Calculated properties

[MS2] MgCu2HfO4 [P-6m2] (remark: doubtful): density of states within about 0.2 eV of the Fermi level = 0.484 states/eV per atom
[r²SCAN+rVV10] B2 FeCo: density of states within about 0.2 eV of the Fermi level = 0.364 states/eV per atom, spin polarisation near the Fermi level = -24.25 %, shear modulus (Hill average) = 115.3 GPa, Young's modulus (Hill average) = 290.7 GPa, elastic constant C11 = 308.1 GPa, elastic constant C12 = 149.2 GPa